1. rhombohedral YZnPS (space group R-3m), 2D sheet, 2 layers: r2SCAN+D3(BJ) VBM depth below vacuum 6.5 eV
2. orthorhombic Sr2CdAs2 (space group Cmc21), (100) surface, 6.6 Å film: GGA-PBEsol VBM depth below vacuum 3.9 eV
3. RbLiCdS2 (space group C2/m), (010) surface, 8.4 Å film: HISS VBM depth below vacuum 5.5 eV
4. orthorhombic BaS3 (space group Aea2), (100) surface, 13.7 Å film: GGA-PBEsol VBM depth below vacuum 4.3 eV
5. monoclinic ScBi3Se6 (space group P21/m), (010) surface, 4.0 Å film: DFT-LDA VBM depth below vacuum 5.7 eV
6. monoclinic Mg2Sn2GeO8 (space group C2/m), (100) surface, 10.0 Å film: HSE VBM depth below vacuum 7.5 eV
7. orthorhombic Ag2GeS2Te (space group Imm2), (100) surface, 6.2 Å film: r²SCAN VBM depth below vacuum 5.4 eV
8. orthorhombic Cs3NaTe4 (space group Immm), (010) surface, 12.9 Å film: HSE VBM depth below vacuum 3.5 eV
9. double perovskite La2ZnPtO6, (010) surface, 11.4 Å film: HISS VBM depth below vacuum 6.8 eV
10. rhombohedral Cu2TeBr6 (space group R-3), 2D sheet, 1 layer: r2SCAN+D3(BJ) VBM depth below vacuum 6.0 eV
11. HfZr2S6, Sb substituting for Hf in a sheet, 1 in 4: HSE VBM depth below vacuum 6.5 eV
12. hexagonal NiSe (space group P63/m), (0001) surface, 3.7 Å film: r2SCAN+rVV10 VBM depth below vacuum 5.2 eV
13. rhombohedral InAl3P3Sb (space group R3m), (11-20) surface, 10.1 Å film: GGA-PBEsol VBM depth below vacuum 5.0 eV
14. MgZnTe2, (110)-cut slab, about 11 Å thick: r²SCAN VBM depth below vacuum 5.7 eV
15. monoclinic TiRuO3 (space group P21/m), (001) surface, 13.4 Å film: SOGGA VBM depth below vacuum 5.1 eV
16. tetragonal SrBe2N2 (space group I4/mcm), (100) surface, 5.6 Å film: GGA-PBEsol VBM depth below vacuum 4.3 eV